When MoF₂Cl₂ (#13) (external pressure of 4.5 GPa) is calculated with r2SCAN+rVV10, the lattice constant a is 4.631 Å, the lattice constant b is 7.587 Å, the lattice constant c is 4.889 Å, the density is 3.965 g/cm³, the mean distance to the nearest neighbour is 2.056 Å and the mean distance from the Mo site to its 6 nearest neighbours is 2.118 Å.
We ran r2SCAN on In₄AlSbP₄ (#44) and found that its hole mass (harmonic mean over directions) is 0.190 m_e, its highest zone-centre vibration of the computed cell is 416.0 cm⁻¹ and its energy of mixing from In4AlSb5 and In4AlP5 in the Imm2 structure is 28.24 meV/atom.
We ran PBEsol on Mg3ZnSe4 (P-43m) and found that its elastic constant C44 is 24.48 GPa, its Poisson's ratio (Hill average) is 0.350, its longitudinal speed of sound in a polycrystal is 4.456 km/s, its transverse speed of sound in a polycrystal is 2.138 km/s and its elastic Debye temperature is 244.2 K.
When Cr₂MoIr₆Zn₃ (#65) is calculated with MACE-MPA-0 (machine-learned potential), the volume is 14.0 Å³/atom.
When HfSn₂ (#140) is calculated with optPBE-vdW, the volume is 26.2 Å³/atom.
When ZrCo2As2 (I4/mmm) is calculated with HSE06, the lowest optical phonon at the zone centre (negative if imaginary) is 107.2 cm⁻¹.
We ran LDA on Sc2InAlN4 (C2/m) (remark: doubtful) and found that its electron effective mass is 0.60 m_e.
We ran PET-OMat-S (machine-learned potential) on ScCu₂GaO₄ (#164) (+2.25% biaxial strain parallel to (0001)) and found that its volume is 12.7 Å³/atom.